compound	symmetry	system	method	result
monoclinic ordered Mg0.2Zn0.8Se0.6Te0.4	Cm, no. 8	-2% (001) biaxial strain	r²SCAN	distance from Zn to its farthest first-shell neighbor 2.636 Å; out-of-plane strain normal to (001) 1.984 %
orthorhombic Zn4BeSeTe4	Imm2, no. 44	+1.5% (100) biaxial strain	r²SCAN	distance from Zn to its farthest first-shell neighbor 2.656 Å; out-of-plane strain normal to (100) -0.917 %
orthorhombic ordered Zn0.4Cd0.6S0.2Se0.8	Imm2, no. 44	+1.5% (001) biaxial strain	HSE	distance from Zn to its farthest first-shell neighbor 2.515 Å; out-of-plane strain normal to (001) -1.982 %
orthorhombic ordered Mg0.75Zn0.25O	Imm2, no. 44	under 8 GPa pressure	r²SCAN	distance from Zn to its farthest first-shell neighbor 2.124 Å; relative volume change -4.837 %
monoclinic CdZnHgSe3	Cc, no. 9	+2% axial strain in the [010] direction	HSE	distance from Zn to its farthest first-shell neighbor 2.495 Å; average transverse strain -0.665 %
orthorhombic ZnInTlSiTe4	I222, no. 23	+1.5% axial strain in the [100] direction	HSE	distance from Zn to its farthest first-shell neighbor 2.704 Å; average transverse strain -0.367 %
Cu4Zn2Sn2Se7S	P1	at 3 GPa	r²SCAN	distance from Zn to its farthest first-shell neighbor 2.452 Å; relative volume change -4.091 %
ZnGeO3	Amm2	+2% uniaxial strain along [010]	r²SCAN	distance from Zn to its farthest first-shell neighbor 2.104 Å; average transverse strain -0.768 %
orthorhombic ZnNiRuY2	Imm2, no. 44	+2% (001) biaxial strain	r²SCAN	distance from Zn to its farthest first-shell neighbor 2.648 Å; out-of-plane strain normal to (001) -1.917 %
monoclinic ZnN6	P21/c, no. 14	+0.5% (100) biaxial strain	r2SCAN+D3(BJ)	distance from Zn to its farthest first-shell neighbor 2.033 Å
orthorhombic Zn4SnSe5	Imm2, no. 44	+1% (001) biaxial strain	r²SCAN	distance from Zn to its farthest first-shell neighbor 2.611 Å; out-of-plane strain normal to (001) -1.457 %
triclinic Zn2Cd4Se2Te3S	P1, no. 1	-1% (100) biaxial strain	HSE	distance from Zn to its farthest first-shell neighbor 2.673 Å; out-of-plane strain normal to (100) 0.725 %